ScCu9Ga2 (C2/m), Cd substituting for Ga, 1 in 6; r2SCAN; density of electronic states g(E) within roughly 0.4 eV on either side of the Fermi level: 0.442 states/eV per atom
Co2B (I4/mcm, no. 140), Sb atom occupying a Co lattice site (SbCo), on 1 of 16 sublattice sites; HSE06; density of electronic states g(E) within roughly 0.4 eV on either side of the Fermi level: 0.218 states/eV per atom; spin polarization around the Fermi energy: 13.15 %; total magnetic moment per cell: 20.71 μB; largest atomic spin magnetic moment: 1.875 μB
Ti5Zr2HfN4 (Pmm2, no. 25), P atom occupying a N lattice site (PN) (next to 1 Hf and 5 Ti), on 1 of 12 sublattice sites; r2SCAN; density of electronic states g(E) within roughly 0.4 eV on either side of the Fermi level: 0.479 states/eV per atom
Al4FeY (Pmma, no. 51), Ti atom occupying an Y lattice site (TiY), on 1 of 4 sublattice sites; HSE06; density of electronic states g(E) within roughly 0.4 eV on either side of the Fermi level: 0.305 states/eV per atom
Nb5SiAs2 (C2/c, no. 15); optB88-vdW; density of electronic states g(E) within roughly 0.4 eV on either side of the Fermi level: 0.572 states/eV per atom
Al2CaSi2 (P6_3/mmc, no. 194); HISS; density of electronic states g(E) within roughly 0.4 eV on either side of the Fermi level: 0.075 states/eV per atom
tetragonal CsO2; PBEsol; density of electronic states g(E) within roughly 0.4 eV on either side of the Fermi level: 1.439 states/eV per atom
Sb4Se3 (C2/m, no. 12), P atom occupying a Se lattice site (PSe) (site 3 of 3), on 1 of 18 sublattice sites; HSE06+D3(BJ); density of electronic states g(E) within roughly 0.4 eV on either side of the Fermi level: 0.096 states/eV per atom